{"compound": "reaction Ru(acac)2(CO)2* + O* → Ru(CH3C(O)CHC(CH2)O)(acac)(CO)2* + OH* on Ru(0001) precovered with 7.5 O per nm²", "system": "1.59 nm² cell, acac: acetylacetonate", "method": "RPBE//rev-vdW-DF2", "remark": "the clean surface's cell may differ in width", "ΔE_a,app (covered − clean), with gas-phase reference states [eV]": 2.10}
{"compound": "HCOOH* → CHOH* + O* on Rh(111) with 2.5 nm⁻² of preadsorbed N,N'-dimethylacetamidinate", "system": "1.57 nm² cell, Me-amd: N,N'-dimethylacetamidinate", "method": "RPBE//rev-vdW-DF2", "remark": "the barrier may be too high, as the path starts above the reactants' lowest state; the clean surface's value is doubtful; the clean surface's cell may differ in width", "ΔE_a,app (covered − clean), with gas-phase reference states [eV]": 0.22}
{"compound": "elementary step CH₃CH₂OH* → CH₂CH₂OH* + H* on EtCp-covered Mo(110) (2.3 EtCp nm⁻²)", "system": "1.75 nm² cell", "method": "r2SCAN+rVV10//rev-vdW-DF2", "remark": "the same calculation in rev-vdW-DF2 missed its lab check on clean surfaces' barriers; it binds differently on the clean surface; the clean surface's cell may differ in width", "ΔE_a,app (covered − clean), with gas-phase reference states [eV]": 0.61}